Calculated properties

Within r²SCAN, SrNiCd2 (Cmcm) is found to have a theoretical density of 6.74 g/cm^3, an energy relative to competing phases of 94 meV per atom, an E_coh of 2.34 eV atom⁻¹ and an electronic DOS g(E_F) of 0.55 per eV per atom.